Simulation summary

| Formula | Space group | System | expt. | Theory | Result |
|---|---|---|---|---|---|
| AlNbIrTe<sub>5</sub> | P2<sub>1</sub>/m | - | - | r²SCAN+rVV10 | density 6.97 g cm⁻³; E<sub>compound</sub> − E<sub>competing</sub> phases 49 meV per atom; cohesive energy per atom 4.29 eV atom⁻¹; total DOS at the Fermi energy 0.20 per eV per atom |
| Fe<sub>3</sub>CoAl<sub>6</sub> | P4/mmm | - | - | DFT (r2SCAN) | density 5.19 g cm⁻³; cohesive energy per atom 4.31 eV atom⁻¹; total DOS at the Fermi energy 0.229 per eV per atom |
| CuFeRu<sub>2</sub>O<sub>6</sub> | R3 | - | - | r²SCAN+U | density 6.68 g cm⁻³; E<sub>compound</sub> − E<sub>competing</sub> phases 119 meV per atom; total DOS at the Fermi energy 0.30 per eV per atom |
| GeS<sub>2</sub> | Cmce | without spin polarization | GeS2 (orthorhombic, Fdd2): density = 2.94 g/cm³ (287 K); GeS2 (phase not stated): cohesive energy = 3.63 eV per atom (heats of formation) | r²SCAN+rVV10 | density 3.17 g cm⁻³; cohesive energy per atom 3.79 eV atom⁻¹ |
| Al<sub>4</sub>SiC<sub>2</sub> | Pm | - | - | DFT (r2SCAN) | density 2.87 g cm⁻³; E<sub>compound</sub> − E<sub>competing</sub> phases 84 meV per atom; cohesive energy per atom 4.97 eV atom⁻¹; total DOS at the Fermi energy 0.16 per eV per atom |
| Li<sub>2</sub>IrTeSe<sub>5</sub> | P2<sub>1</sub>/m | - | - | DFT (r2SCAN) | density 5.49 g cm⁻³; E<sub>compound</sub> − E<sub>competing</sub> phases 18 meV per atom; cohesive energy per atom 3.41 eV atom⁻¹ |
| PdIn<sub>2</sub>SiSe<sub>6</sub> | P-1 | - | - | r²SCAN+rVV10 | density 5.50 g cm⁻³; E<sub>compound</sub> − E<sub>competing</sub> phases 67 meV per atom; cohesive energy per atom 3.57 eV atom⁻¹ |
| Mo5S16 | P1 | - | - | r²SCAN+rVV10 | density 3.56 g cm⁻³; E<sub>compound</sub> − E<sub>competing</sub> phases 37 meV per atom; cohesive energy per atom 4.44 eV atom⁻¹ |
| NaYV<sub>2</sub>O<sub>6</sub> | Pmn2<sub>1</sub> | - | - | DFT (r2SCAN) | density 4.92 g cm⁻³; E<sub>compound</sub> − E<sub>competing</sub> phases 53 meV per atom; cohesive energy per atom 6.05 eV atom⁻¹; total DOS at the Fermi energy 0.32 per eV per atom |
| RbU2O6 | P4mm | - | - | r²SCAN+U | density 7.10 g cm⁻³; E<sub>compound</sub> − E<sub>competing</sub> phases 49 meV per atom |
| WAl<sub>2</sub>As<sub>4</sub> | P1 | - | - | r²SCAN+rVV10 | density 6.32 g cm⁻³; E<sub>compound</sub> − E<sub>competing</sub> phases 102 meV per atom; cohesive energy per atom 4.30 eV atom⁻¹; total DOS at the Fermi energy 0.16 per eV per atom |
| Cs<sub>2</sub>ZrMoO<sub>6</sub> | Fm-3m | - | - | DFT (r2SCAN) | density 6.39 g cm⁻³; E<sub>compound</sub> − E<sub>competing</sub> phases 320 meV per atom; cohesive energy per atom 5.38 eV atom⁻¹ |